Simulation summary

* Ca2 N5 W2 [C2/m, #12]: PBEsol computed bandgap energy 0.00 eV
* As1 Ga3 In1 N3 [Cm, #8]: HSE06 computed bandgap energy 0.00 eV
* Al5 Co2 Cu2 Ir1 [C2/m, #12]: HSE06 computed bandgap energy 0.00 eV
* ZrMnIrGe [F-43m]: HSE06 computed bandgap energy 1.51 eV
* Hf1 Sb1 Te1 [Immm, #71], (100)-oriented surface, 9.6 Å film: r²SCAN computed bandgap energy 0.00 eV
* Cu1 Fe1 Pd2, (100) surface slab, about 8 Å thick ({110} on the underlying tetragonal axes), with Ni for the outermost Cu: LDA computed bandgap energy 0.00 eV
* In1 Ta3 [P4/mmm, #123], (110)-oriented surface, 9.6 Å film: BLYP computed bandgap energy 0.00 eV
* Al3 Fe2 Mn1, (101) surface slab, about 8 Å thick ({310} on the underlying cubic axes), with In for the outermost Al: AM05 computed bandgap energy 0.00 eV
* As1 P3 Rh4 Ti4 [P-43m, #215]: TPSS computed bandgap energy 0.88 eV
* N1 Sc2 [P63mc, #186]: HSE06 computed bandgap energy 0.00 eV
* N1 Nb3 [Pnma, #62], (100)-oriented surface, 5.5 Å film: HSE06 computed bandgap energy 0.00 eV
* F4 Ir1 [Fdd2, #43], (010)-oriented surface, 9.5 Å film: PBEsol computed bandgap energy 0.23 eV
* F6 Ge1 Li1 Rb1 [P312, #149]: OFR2 computed bandgap energy 6.44 eV
* Ca2 Cd1 Sb2 [Pnma, #62]: HSE06 computed bandgap energy 0.90 eV
* Br3 Rb1 V1 [P63/mmc, #194]: HSEsol computed bandgap energy 3.07 eV
* Ag1 Cu1 In2 Te4 [I-42m, #121]: HSE06 computed bandgap energy 0.71 eV
* Cu2 Ge1 Hg1 S2 Se2 [Fmm2, #42], (110)-oriented surface, 5.6 Å film: HSE12 computed bandgap energy 2.30 eV
* Ca1 Pt2 Y1 [P4/mmm, #123], (110)-oriented surface, 9.8 Å film: HSE06 computed bandgap energy 0.00 eV
* Au1 In1 Sn1 [F-43m, #216], (110)-oriented surface, 11.7 Å film: r²SCAN computed bandgap energy 0.00 eV
* tetragonal AgGaS2, (110)-oriented surface, 16.0 Å film: r²SCAN computed bandgap energy 1.91 eV [experiment: bulk AgGaS2 (chalcopyrite, I-42d): band gap 2.73 eV (300 K)]
* Na3 O4 Sb1 [P4122, #91]: PBEsol computed bandgap energy 2.28 eV
* BaSrO2 [P-6m2], (11-20) surface, 9.1 Å film: HSE06 computed bandgap energy 1.75 eV
* Ge4 S3 Sn2 Te3 [Pm, #6]: HSE06 computed bandgap energy 0.50 eV
* TiSi2C3 [Imm2], (100) surface, 9.4 Å film: HSE06 computed bandgap energy 1.63 eV
* ordered Ba0.25Sr0.75S [P4/mmm, #123]: HSE06 computed bandgap energy 3.29 eV
* V5W2Cr [I4/mmm], (100) surface, 6.3 Å film: HSE06 computed bandgap energy 0.00 eV
* Ni3 Si4 Ti2 [P-3m1, #164]: HSE06 computed bandgap energy 0.00 eV
* Se [Cmcm], (100) surface, 12.4 Å film: HSE06 computed bandgap energy 0.00 eV [experiment: bulk Se (trigonal): band gap 1.85 eV (at low temperature)]
* Ga2 Se5 [C2/m, #12], ultrathin sheet, 1 layer: LDA computed bandgap energy 1.38 eV
* VNiGe [Pnma], (001) surface, 10.5 Å film: r²SCAN computed bandgap energy 0.00 eV
* Ga3 In2 P2 Sb3 [Cm, #8], (010)-oriented surface, 8.5 Å film: PBEsol computed bandgap energy 0.88 eV
* F6 Hg1 Li1 Rb1 [P312, #149]: HSE06 computed bandgap energy 0.00 eV